Crystal; Space group; System; Method; Remark; Surface energy σ [J/m2]; lab value
Y4N3; R-3m; (11-20) face, 5.2 Å thick; r2SCAN+D3(BJ)-ATM; doubtful: it includes the strain energy of another functional's geometry; 2.0; -
Sc5Sb4Se; Immm; (100) face, 8.1 Å thick; HSE06; doubtful: it includes the strain energy of another functional's geometry; 1.1; -
BaPd4Ge4; I4/m; (001) face, 7.2 Å thick; WC; doubtful: it includes the strain energy of another functional's geometry; 0.8; -
B4PAs2Sb; R3m; (11-20) surface, 6.8 Å film; HISS+SOC; doubtful: it includes the strain energy of another functional's geometry; 1.5; -
Pb3Se2Te; P2/m; (110) face, 11.4 Å thick; r2SCAN; -; 0.4; -
Sc5IrNi4; P4/mmm; (110) surface, 4.4 Å film; vdW-DF2; doubtful: it includes the strain energy of another functional's geometry; 1.1; -
ordered Ga0.2Al0.8P0.8As0.2; Cm; (010) face, 5.8 Å thick; PBEsol+D3; doubtful: it includes the strain energy of another functional's geometry; 1.1; -
Se; Cmcm; (001) face, 11.3 Å thick; PBEsol+D3(BJ); doubtful: it includes the strain energy of another functional's geometry; 0.6; Se (P3121): mean surface energy = 0.291 J/m² (sessile drop)
BaCa2Br6; P-31m; (11-20) face, 7.4 Å thick; PBEsol; -; 0.2; -
BaPdP; P-6m2; (11-20) face, 4.2 Å thick; optB88-vdW; doubtful: it includes the strain energy of another functional's geometry; 0.9; -
NaO2Cl; C2/c; (110) face, 12.9 Å thick; HSE06; -; 0.1; -
FrAsH; C2/m; (010) face, 11.5 Å thick; PET-MAD-S 1.6 (machine-learned potential); -; 0.3; -
Zr2PbC; P63/mmc; (11-20) face, 6.7 Å thick; PBEsol; -; 2.0; -
corundum-type V2O3; R-3c; (10-11) face, 6.0 Å thick; PBEsol+SOC; doubtful: it includes the strain energy of another functional's geometry; 1.8; -
SrZrPt2; P4/mmm; (110) surface, 9.6 Å film; PBEsol; -; 1.0; -
CaAu3Sn3; P21/m; (010) face, 4.7 Å thick; vdW-DF2; doubtful: it includes the strain energy of another functional's geometry; 0.5; -
Ca3Ag2Zn; P4/mmm; (101) surface, 10.3 Å film; PET-MAD-S 1.6 (machine-learned potential); -; 0.9; -
Sc3As2S; Immm; (001) face, 11.3 Å thick; r2SCAN; -; 1.5; -
TaFeRhZn; F-43m; (110) surface, 10.6 Å film; r2SCAN; -; 2.2; -
Al2O3; P21/c; (010) surface, 18.0 Å film; rigid-ion Morse (force field); -; 2.0; Al2O3 (phase not stated): mean surface energy = 0.905 J/m² (face)
YRh2B2C; I4/mmm; (100) face, 7.5 Å thick; PET-OMAD-S (machine-learned potential); -; 2.0; -
NiZnAl4; I41/amd; (110) surface, 6.1 Å film; BEEF-vdW; doubtful: it includes the strain energy of another functional's geometry; 1.3; -
BaCu2Al; Pmmn; (010) face, 3.5 Å thick; r2SCAN; -; 1.0; -
La4Ag3Cu; P4/mmm; (110) face, 5.2 Å thick; HSE06; doubtful: it includes the strain energy of another functional's geometry; 0.8; -